First-principles data

crystal  symmetry  system  theory  remark  result
amorphous oxide of In and Ga in the atomic ratio 2:1  -  O atom (bonded to 2 In and 2 Ga; 3.87 Å from the defect) at an O vacancy holding one H (charge -1; as H on metal; the missing O was bonded to 4 In; nearest metals In at 2.1 Å, In at 2.2 Å, In at 2.3 Å, In at 2.4 Å and Ga at 2.7 Å)  r2SCAN  such values missed their lab check; a learned potential made the glass; it may ionize in a larger cell; metals trap two of the electrons, and in HSE06 such forms are almost never as stable as charge +1  ¹⁷O C_Q 3.44 MHz; ηQ 0.58
amorphous multicomponent oxide with In, Ga and Zn cations in a mole ratio of 1:3:6  -  O atom (bonded to 1 In and 2 Zn; 2.87 Å from the defect) at an O vacancy holding one H (charge +1; as H on metal; the missing O was bonded to 4 Zn; nearest metals Zn at 1.8 Å, Zn at 2.1 Å, Zn at 2.7 Å, Zn at 2.8 Å and Ga at 3.5 Å)  LAK on r2SCAN geometries  such values missed their lab check; a learned potential made the glass  ¹⁷O C_Q 4.30 MHz
Mo3Si  Pm-3n  interstitial W  optB86b-vdW on r2SCAN geometries  not checked against measurements; it pushes an atom of Si off its site  solution energy of W relative to bulk W 7.34 eV
α-Al₂O₃(0001) chlorinated to 5.1 terminal Cl and 5.1 bridging OH per nm²  -  adsorbed product of the step O-H* + Ti(OiPr)4 → O-Ti(OiPr)3* + iPrOH, surface coverage 0.73 nm⁻²  r2SCAN on r2SCAN+rVV10 geometries  the product may have lower forms  vacuum-level shift upon adsorption (vs. the adsorbate-free surface) -1.65 eV
regular Si–Si linkage near the (001) Si/SiO₂ interface (model #2)  -  1.9 Å into the Si from interface 1, total charge 0, reaction: Si-Si + NH3 → Si-NH2 + H-Si  r2SCAN  one path at one site in one model; an end point may not be fully relaxed; not checked against measurements  relative energy of the final state (zero: separated neutral site and NH₃ gas molecule) 0.00 eV
InGaZnO₄ with an amorphous structure  -  O atom (of a hydroxyl; neighbours In at 2.10 Å (which has 6 O), In at 2.14 Å (5 O); H at 0.995 Å; 1.0 Å from the defect) at interstitial H (charge +1; as a hydroxyl; nearest metals Zn at 2.6 Å, In at 2.6 Å, Ga at 2.6 Å, In at 2.7 Å and Zn at 2.8 Å)  LAK on r2SCAN geometries  such values missed their lab check; a learned potential made the glass; includes a lasting rearrangement of the glass  ¹⁷O C_Q 5.93 MHz; ηQ 0.57
wurtzite AlN  P63mc  Hf on Al's site next to Y on Al's site, charge 0, spin 1/2, about C1 symmetry, nucleus: Al with 4 N at 1.85 to 1.92 Å, 3.07 Å from the atom with the most spin  DD-PBE0 on HSE06 geometries  the isotropic part lacks core polarization  isotropic hyperfine parameter a for ²⁷Al 4.55 MHz; ²⁷Al anisotropic hyperfine constant b (A∥ = a + 2b) 5.58 MHz
extra hydrogen atom in an interstitial position near the SiO₂/SiC(1-100) boundary (4H polytype)  -  1.8 Å into the 4H-SiC from interface 2, bonded to 1 Si at charge +1, bonded to 1 Si at charge -1  HSE06  one site in one model; includes a wider rearrangement of the stack; involves a charge that breaks a bond of the interface's own; the defect moves or rebonds away from this site; this method missed its lab check  ε(+1/0) − E_VBM, 4H-SiC 0.91 eV; (+1/0) level below EC of 4H-SiC 2.23 eV; +1/0 CTL referenced to the VBM of amorphous SiO₂ 3.40 eV; EC − Et (+1/0, a-SiO₂) 4.07 eV; ε(0/-1) − E_VBM, 4H-SiC 2.03 eV; (0/-1) level below EC of 4H-SiC 1.10 eV